O interstitial near the o-Hf<sub>0.5</sub>Zr<sub>0.5</sub>O<sub>2</sub>(100)/a-SiO<sub>2</sub> interface (a-SiO<sub>2</sub>, 0.8 Å from interface 2, bonding 1 O + 1 Si (charge +2) / 1 Hf + 2 Si (charge -2)) was studied in DFT-r2SCAN (remark: one site in one model; a metastable level in HSE06; not converged with the cell's size; the same calculation in HSE06 missed its lab check), where its transition level above valence band of orthorhombic Hf0.5Zr0.5O2 (-1/-2) equals 1.62 eV.